First-principles data

formula & system & method & remark & decadic logarithm of the 25 °C gas pressure in bars & decadic logarithm of the 100 °C gas pressure in bars & decadic logarithm of the 400 °C gas pressure in bars \\
\hline
an extra O atom in amorphous Ta4N5 & mean over cells, most stable site half filled in equilibrium with ideal triplet O2 gas & RPBE on rescaled r2SCAN geometries & not checked against measurements; a most stable site has a host atom moved to another place, and a lower one may have been missed; a learned potential made the glass & -120.5 & -94.4 & -48.2 \\
one additional Ar atom incorporated in an amorphous Ru$_{50}$Ta$_{50}$ matrix & mean over cells, most stable site half filled in equilibrium with ideal Ar gas & PBEsol on rescaled r2SCAN geometries & not checked against measurements; a site's energy may be too low, if the glass itself settled; a most stable site has a host atom moved to another place, and a lower one may have been missed; a learned potential made the glass & 108.7 & 88.2 & 51.8 \\